First-principles data

compound  space group  case  theory  remark  result  experiment
KLaCl4  R-3m  neutral Cl vacancy (4-fold site), 24-atom cell, from the pure elements  DFT (PBE)  -  defect formation enthalpy ΔH$_{f}$ 4.1 eV  -
MoGeSi  I4mm  -  DFT (PBEsol)  -  average DOS within approximately ±0.2 eV of the Fermi level 0.139 states/eV per atom  -
TiTaRuCo  P4mm  (110) surface, 8.7 Å film  PET-OMat-S (machine-learned potential)  -  surface formation energy 2.1 J/m²  -
Ge2Si  P3m1  neutral Si vacancy (site 1 of 2), 24-atom cell, Ge-rich  DFT (PBEsol)  doubtful: it includes the strain energy of another functional's geometry  defect formation enthalpy ΔH$_{f}$ 2.5 eV  -
ordered Sc$_{0.6}$In$_{0.4}$N  R-3m  -  DFT (PBE)  -  lattice constant a 3.267 Å; unit-cell parameter c 39.38 Å  -
ordered In$_{0.5}$Al$_{0.5}$P$_{0.5}$As$_{0.5}$  R3m  (11-20) surface, 6.2 Å film  SevenNet-l3i5 (machine-learned potential)  -  surface formation energy 0.6 J/m²  -
PdSi  P4/nmm  -  DFT (PBE)  -  lattice constant a 3.395 Å; unit-cell parameter c 5.042 Å; ρ 7.689 g/cm3; average distance from each atom to its closest neighbor 2.471 Å; minimum interatomic distance 2.471 Å  PdSi (Pnma): density 7.69 g/cm³
ZnGaPS  R3m  (11-20) surface, 7.6 Å film  DFT (r2SCAN)  -  EA 3.7 eV  -
TaMoN$_{2}$  P-6  -  revPBE  doubtful: it includes the strain energy of another functional's geometry  formation energy -0.5 eV/atom  -
Ti$_{3}$NbCN$_{3}$  R3m  (11-20) surface, 4.5 Å film  MACE-MPA-0 (machine-learned potential)  -  surface formation energy 2.8 J/m²  -
Mg$_{3}$Sn  P6$_{3}$/mmc  (0001) surface, 12.9 Å film  DFT (PBEsol)  -  surface formation energy 0.6 J/m²  -
ordered Sc$_{0.75}$In$_{0.25}$N  C2/m  -  DFT (PBEsol)  -  minimum interatomic distance 2.195 Å  -